First-principles data

* α-Ce(SO4)2·4H2O: r²SCAN+rVV10 elastic constant (C11) 49.9 GPa, elastic constant (C12) 44.8 GPa, elastic constant (C13) 29.1 GPa, elastic constant (C22) 171 GPa, elastic constant (C23) 59.6 GPa, elastic constant (C33) 109 GPa
* BaZnGa2Sn intermetallic (Imm2): r²SCAN elastic constant (C11) 74.0 GPa, elastic constant (C12) 38.0 GPa, elastic constant (C13) 34.1 GPa, elastic constant (C22) 73.7 GPa, elastic constant (C23) 36.8 GPa, elastic constant (C33) 92.4 GPa
* sodium titanium vanadium sulfide (NaTiVS4) (Cm): r²SCAN elastic constant (C44) 39.9 GPa, elastic constant (C55) 10.8 GPa, elastic constant (C66) 12.5 GPa, elastic constant (C15) 1.7 GPa, elastic constant (C25) -0.7 GPa, elastic constant (C35) -13.2 GPa
* SrAgGe (Imm2): r²SCAN elastic constant (C11) 120 GPa, elastic constant (C12) 27.1 GPa, elastic constant (C13) 37.2 GPa, elastic constant (C22) 74.7 GPa, elastic constant (C23) 32.4 GPa, elastic constant (C33) 98.8 GPa
* Mn11Fe(PO4)12 (Pm): r²SCAN+U elastic constant (C44) 10.2 GPa, elastic constant (C55) 54.2 GPa, elastic constant (C66) 21.7 GPa, elastic constant (C15) -0.5 GPa, elastic constant (C25) -1.7 GPa, elastic constant (C35) -0.2 GPa
* Cs2GeBr2Cl4 (I4/mmm): r²SCAN+rVV10 elastic constant (C11) 28.3 GPa, elastic constant (C12) 7.3 GPa, elastic constant (C13) 12.0 GPa, elastic constant (C33) 20.2 GPa, elastic constant (C44) 11.3 GPa, elastic constant (C66) 6.8 GPa
* tetragonal NaAlH4: r²SCAN elastic constant (C11) 44.7 GPa, elastic constant (C12) 11.5 GPa, elastic constant (C13) 10.1 GPa, elastic constant (C33) 34.4 GPa, elastic constant (C44) 13.8 GPa, elastic constant (C66) 16.3 GPa
* vanadium silicide (V2Si) (Pnma): r²SCAN elastic constant (C44) 132 GPa, elastic constant (C55) 98.9 GPa, elastic constant (C66) 160 GPa